DFT results

loss of one H atom from adsorbed CH3C(CH3)NH to the surface, forming CH3C(CH3)N* and H*, on Si-terminated Mo3Si(110) | optB88-vdW//rev-vdW-DF2 (remark: the same calculation in rev-vdW-DF2 missed its lab check) | ETS − EIS, with the adsorbed reactant as initial state: 1.20 eV | Ea,app (from the gas-phase reactant): -0.19 eV
surface reaction HCN_ads → CH_ads + N_ads on Ru(0001) with 7.9 × 10¹⁴ cm⁻² of preadsorbed F, 1.02 nm² of surface per periodic cell | rev-vdW-DF2 (remark: this method missed its lab check on clean surfaces' barriers; the layer rearranges into a higher form than its reference, and a lower one may exist; the barrier may be too low, as DFT didn't follow the whole path) | ETS − EIS, with the adsorbed reactant as initial state: 0.87 eV | reverse activation energy relative to the separately adsorbed products: 2.16 eV | transition-state destabilisation relative to the clean surface, both energies referenced to the gas (positive = less stable): 1.03 eV
the reaction Al(CH3)Cl* → AlCl* + CH3* on Al-terminated θ-CuAl2(001) | RPBE//rev-vdW-DF2 | ETS − EIS, with the adsorbed reactant as initial state: 0.64 eV
AlHBr* → AlBr* + H* on Al/Sc-terminated Al3Sc(111) | rev-vdW-DF2 (remark: this method missed its lab check) | ETS − EIS, with the adsorbed reactant as initial state: 0.40 eV
surface reaction CHCCCH2CHCO_ads → CHCCCH2CHC_ads + O_ads on single-crystal Rh(211) | optB88-vdW//rev-vdW-DF2 (remark: the same calculation in rev-vdW-DF2 missed its lab check) | ETS − EIS, with the adsorbed reactant as initial state: 0.99 eV
CHNH* dissociation into CH* and NH* on Pt(111) | optB88-vdW//rev-vdW-DF2 (remark: the same calculation in rev-vdW-DF2 missed its lab check) | ETS − EIS, with the adsorbed reactant as initial state: 1.84 eV
O loss from MoOCl4* to give MoCl4* and O* on the Si-terminated (112) facet of tetragonal-phase MoSi2 already carrying 19.4 Mo adatoms per nm², 1.24 nm² of surface per periodic cell | optB88-vdW//rev-vdW-DF2 (remark: the same calculation in rev-vdW-DF2 missed its lab check on clean surfaces' barriers; the surface itself rearranges; the layer rearranges into a lower form than its reference; an adsorbed state may be short-lived; it may split as it lands; the barrier may be far too high, as the path may not begin at the reactant's lowest pose; only an estimate, as no saddle converged) | ETS − EIS, with the adsorbed reactant as initial state: 0.35 eV
NH2NH* dissociation into NH2* and NH* on Mo(321) | r2SCAN+rVV10//rev-vdW-DF2 (remark: the same calculation in rev-vdW-DF2 missed its lab check) | ETS − EIS, with the adsorbed reactant as initial state: 0.58 eV
H atom transfer from adsorbed SiHBr2 to the Si-terminated C54-TiSi2(111) surface, leaving SiBr2* | rev-vdW-DF2 (remark: this method missed its lab check) | ETS − EIS, with the adsorbed reactant as initial state: 0.25 eV
N(CH3)2 ligand loss from Ta(N(CH3)2)(NH2)* to give Ta(NH2)* and N(CH3)2* on the N-terminated ε-TaN(10-11) surface | RPBE//rev-vdW-DF2 | ETS − EIS, with the adsorbed reactant as initial state: 1.11 eV
dissociation of adsorbed CH4 into adsorbed CH3 and H on CH-precovered Ir(111) (7.8 CH per nm²), 1.03 nm² of surface per periodic cell | rev-vdW-DF2 (remark: this method missed its lab check on clean surfaces' barriers) | ETS − EIS, with the adsorbed reactant as initial state: 1.06 eV | reverse activation energy relative to the separately adsorbed products: 0.78 eV | Ea,app (from the gas-phase reactant): 0.89 eV | transition-state destabilisation relative to the clean surface, both energies referenced to the gas (positive = less stable): 0.45 eV
H loss from adsorbed CH3CH to give CH3C* and H* on β-Mo2N(001) with Mo/N termination | optB88-vdW//rev-vdW-DF2 (remark: the same calculation in rev-vdW-DF2 missed its lab check) | ETS − EIS, with the adsorbed reactant as initial state: 0.05 eV
Ti(NH3)I2* → Ti(NH3)I* + I* on N/Ti-terminated TiN(100) | optB88-vdW//rev-vdW-DF2 (remark: the same calculation in rev-vdW-DF2 missed its lab check; the top lies below the separated reactants or products) | ETS − EIS, with the adsorbed reactant as initial state: 0.60 eV
decomposition of Al(N(CH3)2)2F* to Al(N(CH3)2)F* and N(CH3)2* on the Al/Rh-terminated (110) surface of RhAl | RPBE//rev-vdW-DF2 | ETS − EIS, with the adsorbed reactant as initial state: 0.70 eV | Ea,app (from the gas-phase reactant): -0.50 eV
the reaction CH3OH* → CH3O* + H* on Si-terminated MnP-type RhSi(011) (axes b < a < c) | optB88-vdW//rev-vdW-DF2 (remark: the same calculation in rev-vdW-DF2 missed its lab check) | ETS − EIS, with the adsorbed reactant as initial state: 0.29 eV | Ea,app (from the gas-phase reactant): -0.61 eV
loss of one Cl atom from adsorbed Ta(CH3)2Cl2 to the surface, forming Ta(CH3)2Cl* and Cl*, on Si-terminated TaSi2(10-12) | r2SCAN+rVV10//rev-vdW-DF2 (remark: the same calculation in rev-vdW-DF2 missed its lab check; the surface itself rearranges) | ETS − EIS, with the adsorbed reactant as initial state: 0.58 eV